Crystal, Theory, Remark, Result
a-S0.8Ge0.13Si0.07, a learned potential, -, mass per unit volume 2.077 g/cm³; total atom concentration 33.75 atoms/nm³; ⟨r⟩ 2.406
amorphous La62Ti26Sr12 oxide, r2SCAN+rVV10, a learned potential made the glass, density (d) 5.516 g/cm³; Young's modulus 79.5 GPa; average cation coordination 6.31; average bond distance 2.373 Å; formation energy per atom -3.58 eV/atom
a-Se0.59Sb0.2Ge0.16As0.05, r2SCAN+rVV10, a learned potential made the glass, density (d) 4.678 g/cm³; Young's modulus 16.3 GPa; ⟨CN⟩ 2.60; average bond distance 2.510 Å; formation energy per atom -0.171 eV/atom
amorphous Fe0.58B0.32Co0.1 alloy, r²SCAN, a learned potential made the glass, density (d) 7.205 g/cm³; ⟨CN⟩ 11.7; average bond distance 2.382 Å; formation energy per atom -0.0261 eV/atom
amorphous Fe0.43Co0.37Y0.2 alloy, r²SCAN, a learned potential made the glass, density (d) 6.918 g/cm³; average bond distance 2.757 Å; formation energy per atom 0.0378 eV/atom
a-Hf0.59Nb0.29Y0.12O2.08, r2SCAN+rVV10, a learned potential made the glass, density (d) 7.385 g/cm³; Young's modulus 127 GPa; average cation coordination 6.33; average bond distance 2.100 Å; formation energy per atom -3.48 eV/atom
a-S0.645Ge0.215Sb0.14, a learned potential, -, mass per unit volume 2.999 g/cm³; total atom concentration 33.86 atoms/nm³; ⟨r⟩ 2.589
a-Hf0.51Bi0.27Zr0.15Ta0.07O1.9, r2SCAN+rVV10, a learned potential made the glass, density (d) 8.680 g/cm³; Young's modulus 109 GPa; average cation coordination 6.22; average bond distance 2.160 Å; formation energy per atom -3.10 eV/atom